First-principles data

With r²SCAN, we obtain for Ga-site Be at a perfect 60° dislocation with Ga core in GaAs in F4̄3m, No. 216 (Burgers vector 1/2⟨110⟩, line along ⟨110⟩, glide plane (111), core structure: glide set, with a 5/7 ring and a single period, one defect per 16.0 Å of line) a distance from Be to its nearest atom (at the core, charge -1) of 2.21 Å, a Löwdin charge of Be (at the core, charge -1) of 1.38 e, a distance of its best site from the core's centre (charge -1) of 4.3 Å and an excess Voronoi volume of its best site in the clean core (charge -1) of -6.4 %.